formula & theory & remark & thermodynamic threshold energy at 0 K [eV] \\
\hline
reaction Nb(OH)₄(g) + e⁻ → Nb(OH)₃⁻(g) + OH(g) & r2SCAN-D4//ωB97X-D3(BJ) & not checked against measurements & 4.17 \\
dissociative electron capture by gaseous CrO₂I₂ to give CrOI₂⁻ and atomic oxygen & r2SCAN-D4//ωB97X-D3(BJ) & not checked against measurements; the double hybrid and the other functionals disagree & 1.97 \\